breakup of surface-bound B2 into 2 adsorbed B on TaSi$_2$(10$\bar{1}$2) terminated by Si
functional: harmonic transition-state theory on r2SCAN+rVV10//rev-vdW-DF2
remark: the same calculation in rev-vdW-DF2 missed its lab check on barriers; the surface itself rearranges; a lower path, on which other bonds change too, may exist
log10 of the forward rate constant in s⁻¹ (200 °C): 2.8
log10 of the forward rate constant in s⁻¹ (300 °C): 4.6
log10 of the forward rate constant in s⁻¹ (400 °C): 5.8
log10 of the backward rate constant in s⁻¹ (300 °C, per site at unit coverages): 1.9

gaseous CH3, name: methyl radical
functional: B2GP-PLYP-D3(BJ)//ωB97X-D3(BJ)
adiabatic ionization energy: 9.78 eV
adiabatic electron affinity: -0.05 eV

amorphous Si3N4 with 4.3 NH2 and 4.3 NH per nm², reaction [CH3O3S]* + MoCl5 → Cl* + [CH3O3S]MoCl4 at a full inhibitor layer of methanesulfonic acid (bound by MeSO3H + NH2* → CH3SO3* + NH3; 3.4 per nm²), less one molecule per cell,, 1.16 nm² cell
functional: rev-vdW-DF2//r2SCAN+rVV10
remark: not checked against measurements; from a constrained structure, not a true saddle; its edge-sharing tetrahedra may be unusually reactive; one patch of a glass that a learned potential made; the slab has a lower form
transition-state energy (relative to the separated reactants): 1.96 eV
activation barrier (from the adsorbed state): 2.88 eV

pair of neutral Co and Hg atoms in vacuum, lowest of the calculated electronic states
functional: scalar-relativistic r2SCAN
highest occupied orbital energy (2.4 Å apart): -3.94 eV